Task: estimate the DFT (r2SCAN) result for RhLa3C4 (C2/m, no. 12).
Answer: mean Bader charge (La) 1.48 e, mean Bader charge (Rh) -0.58 e and mean Bader charge (C) -0.97 e

Task: estimate the DFT (r2SCAN) result for Al2InMgBa (Imm2, no. 44).
Answer: mean Bader charge (Ba) 1.18 e, mean Bader charge (Mg) 1.38 e, mean Bader charge (In) -1.51 e and mean Bader charge (Al) -0.53 e

Task: estimate the DFT (r2SCAN) result for Ga3NiCa3Si2 (P-62m, no. 189).
Answer: mean Bader charge (Ca) 1.32 e, mean Bader charge (Ni) -0.74 e, mean Bader charge (Ga) -0.21 e and mean Bader charge (Si) -1.29 e

Task: estimate the DFT (r2SCAN) result for ThTl3F7 (Cmcm, no. 63).
Answer: mean Bader charge (Tl) 0.85 e, mean Bader charge (Th) 3.05 e and mean Bader charge (F) -0.80 e

Task: estimate the DFT (r2SCAN) result for Rh4Fe3Ge (P4/mmm, no. 123).
Answer: mean Bader charge (Fe) 0.71 e, mean Bader charge (Rh) -0.62 e and mean Bader charge (Ge) 0.34 e

Q: What does DFT (r2SCAN) give for Heusler Ni2NbGa (Fm-3m)?
A: The mean Bader charge (Ni) is -0.60 e, the mean Bader charge (Nb) is 1.18 e and the mean Bader charge (Ga) is 0.01 e.

Task: estimate the DFT (r2SCAN) result for BaMgRhIn3 (Pmma).
Answer: mean Bader charge (Ba) 1.19 e, mean Bader charge (Mg) 1.51 e, mean Bader charge (Rh) -1.61 e and mean Bader charge (In) -0.36 e

Task: estimate the DFT (r2SCAN) result for Yb2Co17 (P63/mmc).
Answer: mean Bader charge (Yb) 1.43 e and mean Bader charge (Co) -0.17 e

Task: estimate the DFT (r2SCAN) result for Ca2RuRh3Si4 (P-4m2).
Answer: mean Bader charge (Ca) 1.42 e, mean Bader charge (Ru) -1.03 e, mean Bader charge (Rh) -1.06 e and mean Bader charge (Si) 0.34 e

Q: What does DFT (r2SCAN) give for PtIr2Ni (I-4m2, no. 119)?
A: The mean Bader charge (Ni) is 0.40 e, the mean Bader charge (Ir) is -0.05 e and the mean Bader charge (Pt) is -0.29 e.

Task: estimate the DFT (r2SCAN) result for CuSi3P4 (Fmm2).
Answer: mean Bader charge (Cu) 0.27 e, mean Bader charge (Si) 1.92 e and mean Bader charge (P) -1.50 e

Q: What does DFT (r2SCAN) give for Sr5Mg4Ga (P4/mmm)?
A: The mean Bader charge (Sr) is 1.16 e, the mean Bader charge (Mg) is -1.06 e and the mean Bader charge (Ga) is -1.58 e.

Q: What does DFT (r2SCAN) give for Au3Pd4Sb (I4/mmm, no. 139)?
A: The mean Bader charge (Pd) is -0.04 e, the mean Bader charge (Au) is -0.17 e and the mean Bader charge (Sb) is 0.68 e.

Task: estimate the r²SCAN+U result for VInBr2F (P4/mmm, no. 123).
Answer: mean Bader charge (In) 0.76 e, mean Bader charge (V) 1.50 e, mean Bader charge (Br) -0.72 e and mean Bader charge (F) -0.83 e

Q: What does r²SCAN+rVV10 give for Sn2InKBr6 (C2/c, no. 15)?
A: The mean Bader charge (K) is 0.85 e, the mean Bader charge (In) is 0.75 e, the mean Bader charge (Sn) is 1.17 e and the mean Bader charge (Br) is -0.66 e.

Task: estimate the DFT (r2SCAN) result for trigonal lutetium trihydride.
Answer: mean Bader charge (Lu) 1.91 e and mean Bader charge (H) -0.64 e

Task: estimate the DFT (r2SCAN) result for Sc2B3C (Pmm2, no. 25).
Answer: mean Bader charge (Sc) 1.51 e, mean Bader charge (B) -0.27 e and mean Bader charge (C) -2.22 e

Q: What does DFT (r2SCAN) give for Sr2Au7Ga2 (C2/m)?
A: The mean Bader charge (Sr) is 1.46 e, the mean Bader charge (Au) is -0.56 e and the mean Bader charge (Ga) is 0.51 e.

Q: What does r²SCAN+rVV10 give for C26H42Cl4N4O (P1, no. 1)?
A: The mean Bader charge (C) is 0.14 e, the mean Bader charge (H) is 0.13 e, the mean Bader charge (O) is -1.24 e, the mean Bader charge (N) is -1.22 e and the mean Bader charge (Cl) is -0.76 e.

Task: estimate the DFT (r2SCAN) result for TiLu2O5 (Cmcm, no. 63).
Answer: mean Bader charge (Lu) 2.19 e, mean Bader charge (Ti) 2.35 e and mean Bader charge (O) -1.35 e

Task: estimate the DFT (r2SCAN) result for Al4AgCa (C2/m, no. 12).
Answer: mean Bader charge (Ca) 1.37 e, mean Bader charge (Ag) -1.98 e and mean Bader charge (Al) 0.15 e

Q: What does DFT (r2SCAN) give for NaZn(CO3)(OH) (Pc, no. 7)?
A: The mean Bader charge (Na) is 0.90 e, the mean Bader charge (Zn) is 1.36 e, the mean Bader charge (H) is 0.62 e, the mean Bader charge (C) is 2.36 e and the mean Bader charge (O) is -1.31 e.

Task: estimate the DFT (r2SCAN) result for Sn3Pd (Cmce, no. 64).
Answer: mean Bader charge (Pd) -0.75 e and mean Bader charge (Sn) 0.25 e

Task: estimate the DFT (r2SCAN) result for Mn6RhPt (P4/mmm).
Answer: mean Bader charge (Mn) 0.46 e, mean Bader charge (Rh) -1.19 e and mean Bader charge (Pt) -1.59 e